Simulation summary

- ordered ZnSe0.5Te0.5 (space group #115): PBEsol on HSE06 bands with spin–orbit coupling (remark: doubtful) isotropically averaged electron mobility μ_e at 300 K 793.6 cm² V⁻¹ s⁻¹, electron mobility in the ab plane at 300 K 769.6 cm² V⁻¹ s⁻¹, electron mobility along the c axis at 300 K 841.5 cm² V⁻¹ s⁻¹, electron mobility along the stress direction at 300 K 841.5 cm² V⁻¹ s⁻¹, mean electron mobility transverse to the applied stress at 300 K 769.6 cm² V⁻¹ s⁻¹, orientation-averaged mobility of holes at 300 K 137.1 cm² V⁻¹ s⁻¹
- ordered SrSn2Sb1.5As0.5 (space group #8): LDA (remark: doubtful: it includes the strain energy of another functional's geometry) formation energy -0.5 eV/atom
- BaPbLu4O8 (space group #38): GGA-PBEsol atomic volume 14 Å³/atom
- Hf2ZrTaTi8 (space group C2/m): r²SCAN formation energy 0.0 eV/atom
- Co4HfNbSi4 (space group Cmmm): r2SCAN-L atomic volume 13 Å³/atom
- SnMgSe2 (space group P63mc), +0.8% uniaxial strain along [1-100]: rVV10 lowest Γ-point phonon frequency excluding acoustic modes (imaginary reported as negative) 20.02 cm-1
- kesterite BeCu2SnS4: r2SCAN-L formation energy -0.6 eV/atom
- Hf4SnPbAs6 (space group I-42m): HSE electronic DOS in a window of about ±0.4 eV centered on the Fermi energy 0.347 states/eV per atom
- TiFe2Pb (space group #225): LDA (remark: without LO-TO splitting) highest optical phonon frequency at Γ 255 cm-1
- PtSnS2Te2 (space group #156): r2SCAN+D3(BJ) formation energy -0.5 eV/atom
- SnGeSeTe (space group Pmc21): r2SCAN+rVV10 (remark: doubtful) effective mass of electrons 0.35 m₀
- ordered Rb0.5Cs0.25K0.25AgS (space group #12): evGW0@r2SCAN computed bandgap 1.3 eV
- Y5SbAs4 (space group Immm), on the lattice of Sc5SbAs4: r²SCAN electronic DOS in a window of about ±0.2 eV centered on the Fermi energy 0.111 states/eV per atom
- Y2GaSi (space group Pm): rSCAN electronic DOS in a window of about ±0.4 eV centered on the Fermi energy 0.594 states/eV per atom
- Ti3VC2Si2 (space group #6): HSEsol+SOC atomic volume 12 Å³/atom
- HfPd2Ni (space group I4/mmm): GGA-PBEsol (remark: doubtful: differences from other cells or methods may come from unequal k-meshes, smearings or other settings) lowest Γ-point phonon frequency excluding acoustic modes (imaginary reported as negative) 134.0 cm-1